First-principles data

Q: What does r2SCAN+D4 give for tritellurium dichloride [C222_1]?
A: The net spin moment is 0.0 μ_B/atom.

Task: estimate the DFT-r2SCAN result for LuBi2O4I [P4/mmm].
Answer: average lattice thermal conductivity κ_L at room temperature without isotope scattering (Boltzmann transport equation, r2SCAN) 4.80 W/mK and fractional four-phonon contribution to the inverse lifetime of heat-carrying phonons at room temperature from Boltzmann transport theory at the r2SCAN level 11 %

Task: estimate the DFT-HSE06 result for Bi2ZrMoO8 [C2].
Answer: computed bandgap energy 2.6 eV

Task: estimate the DFT-PBEsol result for TiNbB4 [P6/mmm].
Answer: e-ph-limited resistivity at room temperature, minimised over current direction 5.24 μΩ·cm, resistivity anisotropy ρ_max/ρ_min 1.04, ρ_ph(77 K) from Ziman's resistivity formula 0.23 μΩ·cm, temperature coefficient of the phonon-limited resistivity at room temperature 0.51 % per K, electron momentum relaxation time at room temperature (Drude model) 20.3 fs and plasma frequency (PBEsol) 6.73 eV

Q: What does DFT-PBEsol give for HgPb5Bi2 [Pmmm]?
A: The average linear CTE at room temperature from full quasi-harmonic PBEsol calculations is 39.7 ppm/°C and the fraction of the positive contribution to thermal expansion canceled by modes with negative Grüneisen parameters at room temperature (PBEsol) is 0.0 %.

Task: estimate the r2SCAN+rVV10 result for silver tetrachloroaurate [C2/c].
Answer: density 5.15 g/cm^3, energy relative to competing phases -46 meV atom⁻¹ and energy of cohesion 2.61 eV/atom

Q: What does DFT-r2SCAN give for BaGa2PH2 [C2/m]?
A: The mean atomic volume is 19 Å³ per atom.

Task: estimate the r2SCAN+rVV10 result for Cd2Ga5As5I4 [Imm2].
Answer: electron DOS mass 0.15 m_0, minimum directional electron effective mass 0.09 m_0, effective electron mass m_n* in the direction of largest mass 0.36 m_0, vertical energy gap from the conduction band edge to the next band up 0.49 eV, hole DOS mass 1.60 m_0 and hole effective mass in the lightest direction 0.33 m_0